When the reaction TiHCl* → TiCl* + H* on N/Ti-terminated TiN(100) is calculated with harmonic transition-state theory on RPBE//rev-vdW-DF2 (remark: the saddle has no imaginary mode on a rigid slab), the log10(k1/s⁻¹), forward step, T = 200 °C is -3.3, the log10(k1/s⁻¹), forward step, T = 300 °C is -0.5, the log10(k1/s⁻¹), forward step, T = 400 °C is 1.5 and the log10 of the reverse reaction rate per site in s⁻¹ at unit coverages and 300 °C is 9.9.

When the reaction Ta(N(CH3)2)3* → Ta(N(CH3)2)2* + N(CH3)2* on N-terminated ε-TaN(10-11) is calculated with harmonic transition-state theory on rev-vdW-DF2 (remark: this method missed its lab check on barriers), the log10(k1/s⁻¹), forward step, T = 200 °C is 7.0, the log10(k1/s⁻¹), forward step, T = 300 °C is 8.1, the log10(k1/s⁻¹), forward step, T = 400 °C is 8.8 and the log10 of the reverse reaction rate per site in s⁻¹ at unit coverages and 300 °C is 2.6.

We ran harmonic transition-state theory on RPBE//rev-vdW-DF2 on the reaction MoCpCl2* → MoCpCl* + Cl* on Mo(110) (remark: the saddle has no imaginary mode on a rigid slab; the saddle is mainly another motion than the bond's breaking) and found that its log10(k1/s⁻¹), forward step, T = 200 °C is 10.1, its log10(k1/s⁻¹), forward step, T = 300 °C is 10.4, its log10(k1/s⁻¹), forward step, T = 400 °C is 10.6 and its log10 of the reverse reaction rate per site in s⁻¹ at unit coverages and 300 °C is 5.9.

We ran harmonic transition-state theory on r²SCAN+rVV10//rev-vdW-DF2 on CH3CH2CH2CH2* → CH3CH2CH2CH* + H* on C49 TiSi2(021) (Si-terminated, a < c < b setting) (remark: the same calculation in rev-vdW-DF2 missed its lab check on barriers) and found that its log10(k1/s⁻¹), forward step, T = 200 °C is 3.7, its log10(k1/s⁻¹), forward step, T = 300 °C is 5.4, its log10(k1/s⁻¹), forward step, T = 400 °C is 6.6 and its log10 of the reverse reaction rate per site in s⁻¹ at unit coverages and 300 °C is 8.4.

When PFO(ads) → PO(ads) + F(ads) on the Rh(111) surface is calculated with harmonic transition-state theory on optB88-vdW//rev-vdW-DF2 (remark: the same calculation in rev-vdW-DF2 missed its lab check on barriers), the log10(k1/s⁻¹), forward step, T = 200 °C is 4.6, the log10(k1/s⁻¹), forward step, T = 300 °C is 6.2, the log10(k1/s⁻¹), forward step, T = 400 °C is 7.3 and the log10 of the reverse reaction rate per site in s⁻¹ at unit coverages and 300 °C is 8.5.

We ran harmonic transition-state theory on r²SCAN+rVV10//rev-vdW-DF2 on the reaction Rh(acac)(CO)2* → Rh(CH3C(O)CC(CH3)O)(CO)2* + H* on Al/Rh-terminated RhAl(110) (acac: acetylacetonate) (remark: the same calculation in rev-vdW-DF2 missed its lab check on barriers; further bonds break past the saddle) and found that its log10(k1/s⁻¹), forward step, T = 200 °C is 10.2, its log10(k1/s⁻¹), forward step, T = 300 °C is 10.9, its log10(k1/s⁻¹), forward step, T = 400 °C is 11.4, its log10 of the reverse reaction rate per site in s⁻¹ at unit coverages and 300 °C is 6.5 and its log₁₀ of the surface reaction probability per collision from the gas phase at 300 °C is 0.0.

We ran harmonic transition-state theory on RPBE//rev-vdW-DF2 on the surface step N2H4* + Cl* → NH2NH* + HCl* on the (111) face of copper (remark: a lower minimum lies just before the saddle) and found that its log10 of the forward rate constant in s⁻¹ at 200 °C, per site at unit coverages is -0.2, its log10 of the forward rate constant in s⁻¹ at 300 °C, per site at unit coverages is 1.9 and its log10 of the forward rate constant in s⁻¹ at 400 °C, per site at unit coverages is 3.3.

When the reaction Al(N(CH3)2)2* + IrCl(CO)3* → Al(N(CH3)2)2Cl* + Ir(CO)3* on Al/Ir-terminated IrAl(110) is calculated with harmonic transition-state theory on RPBE//rev-vdW-DF2 (remark: a lower path, on which other bonds change too, may exist; only an estimate, as no saddle converged), the log10 of the forward rate constant in s⁻¹ at 200 °C, per site at unit coverages is 10.2, the log10 of the forward rate constant in s⁻¹ at 300 °C, per site at unit coverages is 10.9, the log10 of the forward rate constant in s⁻¹ at 400 °C, per site at unit coverages is 11.3 and the log10 of the reverse reaction rate per site in s⁻¹ at unit coverages and 300 °C is 1.6.

When the reaction Ru(acac)2(CO)2* → Ru(acac)(CO)2* + acac* on Ru(0001) precovered with 7.5 H per nm² (1.59 nm² cell, acac: acetylacetonate) is calculated with harmonic transition-state theory on r²SCAN+rVV10//rev-vdW-DF2 (remark: the same calculation in rev-vdW-DF2 missed its lab check on clean surfaces' barriers; the saddle is mainly another motion than the bond's breaking; may be too fast, as any rise to the separated fragments isn't counted), the log10(k1/s⁻¹), forward step, T = 200 °C is 5.2, the log10(k1/s⁻¹), forward step, T = 300 °C is 6.7 and the log10(k1/s⁻¹), forward step, T = 400 °C is 7.7.

We ran harmonic transition-state theory on RPBE//rev-vdW-DF2 on dissociation of adsorbed CH4 into CH3* and H* on Si-terminated Mo3Si(110) (remark: the barrier may be too low, as DFT didn't follow the whole path) and found that its log10(k1/s⁻¹), forward step, T = 200 °C is -2.9, its log10(k1/s⁻¹), forward step, T = 300 °C is -0.8, its log10(k1/s⁻¹), forward step, T = 400 °C is 0.8, its log10 of the reverse reaction rate per site in s⁻¹ at unit coverages and 300 °C is 5.0 and its log₁₀ of the surface reaction probability per collision from the gas phase at 300 °C is -14.0.

When the decomposition of adsorbed Al(CH3CH(CH3)O)Cl2 to surface-bound Al(CH3CH(CH3)O)Cl and one Cl adatom on the Al-terminated (110) surface of Al3Ti is calculated with harmonic transition-state theory on rev-vdW-DF2 (remark: this method missed its lab check on barriers), the log10(k1/s⁻¹), forward step, T = 200 °C is 9.8, the log10(k1/s⁻¹), forward step, T = 300 °C is 10.3, the log10(k1/s⁻¹), forward step, T = 400 °C is 10.7, the log10 of the reverse reaction rate per site in s⁻¹ at unit coverages and 300 °C is 12.7 and the log₁₀ of the surface reaction probability per collision from the gas phase at 300 °C is 0.0.

We ran harmonic transition-state theory on rev-vdW-DF2 on the reaction Pt(MeCp)(CH3)3* → Pt(CH3)3* + (MeCp)* on Si-terminated PtSi(011) (axes b < a < c) (remark: this method missed its lab check on barriers; further bonds break past the saddle) and found that its log10(k1/s⁻¹), forward step, T = 200 °C is 4.9, its log10(k1/s⁻¹), forward step, T = 300 °C is 6.2, its log10(k1/s⁻¹), forward step, T = 400 °C is 7.0, its log10 of the reverse reaction rate per site in s⁻¹ at unit coverages and 300 °C is -10.8 and its log₁₀ of the surface reaction probability per collision from the gas phase at 300 °C is -3.6.